{"compound": "Rb4ICl7", "space_group": "Amm2", "method": "HSE06", "mean distance from I to its nearest neighbour [Å]": 3.381}
{"compound": "K2AuI5", "space_group": "C2/m", "method": "HSE06", "mean distance from I to its nearest neighbour [Å]": 2.827}
{"compound": "Tl2HfCl4I2", "space_group": "C2/m", "method": "PBEsol", "mean distance from I to its nearest neighbour [Å]": 2.861}
{"compound": "RbNbI5Cl", "space_group": "P1", "method": "PBEsol", "mean distance from I to its nearest neighbour [Å]": 2.749}